First-principles data

Formula & Space group & Case & Method & Remark & Result \\
\hline
beta-gallium sesquioxide & C2/m, monoclinic & (Zn$_{Ga}$–V$_{Ga}$) defect complex, in the lowest form on its migration path & GGA-PBEsol & the pair may not be bound; a rival form or path lies close; not checked against measurements & lowest principal value of the defect elastic dipole, q = -4, Fermi energy at the valence-band maximum (expansion positive) 1.9 eV; elastic dipole P$_{mid}$ (intermediate eigenvalue, positive for outward expansion of the crystal), charge -4, E$_{F}$ = VBM 10.5 eV; largest eigenvalue of the defect force-dipole tensor at charge -4, with the Fermi level at the valence band edge (positive when the defect expands the lattice) 14.6 eV \\
elemental silicon & - & (B$_{Si}$–Ga$_{Si}$) defect complex, in its lowest form at each charge & DD-r²SCAN & the spin is unsure & algebraically smallest eigenvalue of P$_{ij}$, the elastic dipole tensor, in the 0 charge state (positive if the crystal expands) -8.8 eV; P$_{2}$ (q = 0), elastic dipole tensor eigenvalue with P$_{1}$ ≤ P$_{2}$ ≤ P$_{3}$ (positive for expansion) -2.8 eV; maximum eigenvalue of the elastic dipole tensor P$_{ij}$ for q = 0 (positive = expansive) -2.8 eV \\
bixbyite diindium trioxide & Ia$\bar{3}$, cubic & (N$_{O}$–V$_{In}$) defect complex, in its lowest form at each charge & r2SCAN meta-GGA & the supercell may bias an open shell's anisotropy; not checked against measurements & algebraically smallest eigenvalue of P$_{ij}$, the elastic dipole tensor, in the 0 charge state (positive if the crystal expands) -3.0 eV; P$_{2}$ (q = 0), elastic dipole tensor eigenvalue with P$_{1}$ ≤ P$_{2}$ ≤ P$_{3}$ (positive for expansion) 4.7 eV; maximum eigenvalue of the elastic dipole tensor P$_{ij}$ for q = 0 (positive = expansive) 5.5 eV \\
beta-trisilicon tetranitride & - & (B$_{Si}$–Si$_{N}$) defect complex, in its lowest form at each charge & HSE06 hybrid DFT & not checked against measurements & lowest principal value of the defect elastic dipole, q = +2, Fermi energy at the valence-band maximum (expansion positive) -10.8 eV; elastic dipole P$_{mid}$ (intermediate eigenvalue, positive for outward expansion of the crystal), charge +2, E$_{F}$ = VBM 6.9 eV; largest eigenvalue of the defect force-dipole tensor at charge +2, with the Fermi level at the valence band edge (positive when the defect expands the lattice) 24.5 eV \\
nickel disilicide & Fm$\bar{3}$m, cubic & (Ge$_{Si}$–V$_{Si}$) defect complex, in the lowest form on its migration path & r2SCAN meta-GGA & not checked against measurements & P$_{min}$, lowest principal value of the elastic dipole tensor P$_{ij}$ (P > 0 for expansion) -8.9 eV; intermediate eigenvalue of the elastic dipole tensor (positive for lattice expansion) -8.4 eV; P$_{1}$ (elastic dipole principal values ordered P$_{1}$ ≥ P$_{2}$ ≥ P$_{3}$, positive for dilatation of the crystal) -6.6 eV \\
quartz (silicon(IV) oxide) & P3$_{2}$21, trigonal & (C$_{Si}$–H$_{i}$) defect complex, in its lowest form at each charge & r2SCAN meta-GGA & not checked against measurements & lowest principal value of the defect elastic dipole, q = +1, Fermi energy at the valence-band maximum (expansion positive) -6.5 eV; elastic dipole P$_{mid}$ (intermediate eigenvalue, positive for outward expansion of the crystal), charge +1, E$_{F}$ = VBM -5.9 eV; largest eigenvalue of the defect force-dipole tensor at charge +1, with the Fermi level at the valence band edge (positive when the defect expands the lattice) 2.8 eV \\
rutile tin(IV) oxide & - & As$_{i}$ center, in the lowest form on its migration path & r2SCAN meta-GGA & depends on the cell's size; a rival form or path lies close; not checked against measurements & lowest principal value of the defect elastic dipole, q = +3, Fermi energy at the valence-band maximum (expansion positive) 15.3 eV; elastic dipole P$_{mid}$ (intermediate eigenvalue, positive for outward expansion of the crystal), charge +3, E$_{F}$ = VBM 17.7 eV; largest eigenvalue of the defect force-dipole tensor at charge +3, with the Fermi level at the valence band edge (positive when the defect expands the lattice) 28.1 eV \\
elemental rhodium & - & S$_{Rh}$ center & GGA-PBEsol & this method missed its lab check & P$_{min}$, lowest principal value of the elastic dipole tensor P$_{ij}$ (P > 0 for expansion) 2.0 eV; intermediate eigenvalue of the elastic dipole tensor (positive for lattice expansion) 2.0 eV; P$_{1}$ (elastic dipole principal values ordered P$_{1}$ ≥ P$_{2}$ ≥ P$_{3}$, positive for dilatation of the crystal) 4.1 eV \\
cubic Sc2O3 & Ia-3 & N on O's site, in its lowest form at each charge & r2SCAN meta-GGA & the supercell may bias an open shell's anisotropy; not checked against measurements & lowest principal value of the defect elastic dipole, q = +2, Fermi energy at the valence-band maximum (expansion positive) 0.1 eV; elastic dipole P$_{mid}$ (intermediate eigenvalue, positive for outward expansion of the crystal), charge +2, E$_{F}$ = VBM 6.0 eV; largest eigenvalue of the defect force-dipole tensor at charge +2, with the Fermi level at the valence band edge (positive when the defect expands the lattice) 12.5 eV \\
magnesium monoxide & - & (Na$_{Mg}$–V$_{Mg}$) defect complex, in its lowest form at each charge & HSE06 hybrid DFT & the supercell may bias an open shell's anisotropy; not checked against measurements & algebraically smallest eigenvalue of P$_{ij}$, the elastic dipole tensor, in the 0 charge state (positive if the crystal expands) 5.8 eV; P$_{2}$ (q = 0), elastic dipole tensor eigenvalue with P$_{1}$ ≤ P$_{2}$ ≤ P$_{3}$ (positive for expansion) 8.8 eV; maximum eigenvalue of the elastic dipole tensor P$_{ij}$ for q = 0 (positive = expansive) 9.2 eV \\
baddeleyite (zirconium(IV) oxide) & - & (N$_{O}$–V$_{O}$) defect complex, in its lowest form at each charge & HSE06 hybrid DFT & not checked against measurements & lowest principal value of the defect elastic dipole, q = +1, Fermi energy at the valence-band maximum (expansion positive) -3.3 eV; elastic dipole P$_{mid}$ (intermediate eigenvalue, positive for outward expansion of the crystal), charge +1, E$_{F}$ = VBM 2.4 eV; largest eigenvalue of the defect force-dipole tensor at charge +1, with the Fermi level at the valence band edge (positive when the defect expands the lattice) 3.2 eV \\
wurtzite AlN & P63mc & Y on Al's site next to a vacancy of Al, in its lowest form at each charge & DD-r²SCAN & not checked against measurements & lowest principal value of the defect elastic dipole, q = -2, Fermi energy at the valence-band maximum (expansion positive) -2.8 eV; elastic dipole P$_{mid}$ (intermediate eigenvalue, positive for outward expansion of the crystal), charge -2, E$_{F}$ = VBM 31.2 eV; largest eigenvalue of the defect force-dipole tensor at charge -2, with the Fermi level at the valence band edge (positive when the defect expands the lattice) 32.5 eV \\
4H-carborundum & P6$_{3}$mc, hexagonal & Al$_{C}$ center, in its lowest form at each charge & HSE06 hybrid DFT & the same atoms are lower as another defect; not checked against measurements & algebraically smallest eigenvalue of P$_{ij}$, the elastic dipole tensor, in the 0 charge state (positive if the crystal expands) 19.3 eV; P$_{2}$ (q = 0), elastic dipole tensor eigenvalue with P$_{1}$ ≤ P$_{2}$ ≤ P$_{3}$ (positive for expansion) 28.7 eV; maximum eigenvalue of the elastic dipole tensor P$_{ij}$ for q = 0 (positive = expansive) 31.3 eV \\
monoclinic HfO2 & P21/c & Ti on Hf's site next to interstitial N, in its lowest form at each charge & r2SCAN meta-GGA & not checked against measurements & lowest principal value of the defect elastic dipole, q = +1, Fermi energy at the valence-band maximum (expansion positive) -7.5 eV; elastic dipole P$_{mid}$ (intermediate eigenvalue, positive for outward expansion of the crystal), charge +1, E$_{F}$ = VBM -0.7 eV; largest eigenvalue of the defect force-dipole tensor at charge +1, with the Fermi level at the valence band edge (positive when the defect expands the lattice) 1.9 eV \\
zircon-type hafnium(IV) silicate & - & La$_{Hf}$ center, in its lowest form at each charge & HSE06 hybrid DFT & not checked against measurements & lowest principal value of the defect elastic dipole, q = -1, Fermi energy at the valence-band maximum (expansion positive) 25.8 eV; elastic dipole P$_{mid}$ (intermediate eigenvalue, positive for outward expansion of the crystal), charge -1, E$_{F}$ = VBM 25.8 eV; largest eigenvalue of the defect force-dipole tensor at charge -1, with the Fermi level at the valence band edge (positive when the defect expands the lattice) 26.9 eV \\
ordered Hf$_{0.5}$Zr$_{0.5}$O$_{2}$ & Pc, monoclinic & (H$_{i}$–O$_{i}$) defect complex, an ordered alloy, in its lowest form at each charge & r2SCAN meta-GGA & not checked against measurements & lowest principal value of the defect elastic dipole, q = -1, Fermi energy at the valence-band maximum (expansion positive) 7.6 eV; elastic dipole P$_{mid}$ (intermediate eigenvalue, positive for outward expansion of the crystal), charge -1, E$_{F}$ = VBM 12.6 eV; largest eigenvalue of the defect force-dipole tensor at charge -1, with the Fermi level at the valence band edge (positive when the defect expands the lattice) 18.9 eV \\